DFT results

Task: estimate the r2SCAN+rVV10 result for a surface W atom (bonded to O and 10 W, and to N of the adsorbate; 1.1 Å below the adsorbate-free surface's top heavy atom; one of 2 alike) beside the adsorbed product of the step N2H4 → NHNH2* + H* (N2H4 dissociates at a bond to H) on W(110), with half a layer of O in threefold hollows (2×1) (coverage 0.88 per nm²) (remark: the product may have lower forms).
Answer: bond length W-O 2.13 Å, shortest bond length W-W 2.63 Å, longest bond length W-W 3.26 Å and bond length W-N (to the adsorbate) 2.28 Å